DFT results

Formula & Case & Functional & Remark & Cu 2p3/2 binding energy shift relative to the substrate peak [eV] \\
\hline
bare Cu2O(111) & surface Cu atom (bonded to O, and to C of the adsorbate; 0.5 Å below the adsorbate-free surface's top heavy atom) beside intact adsorbed Mo(CO)6, coverage 0.81 per nm² & PBEsol ΔSCF on r2SCAN+rVV10 geometries & its lab check passed, but had no case like this; another termination may be more stable; the surface is metastable, as it has a lower form; partly dissociated, with a bond stretched by over 18%; includes a rearrangement of the slab; a bond of the surface opens; less sure, as electrons probably drifted into a level that the hole pulls down; less sure for a transition metal in a compound & 0.89 \\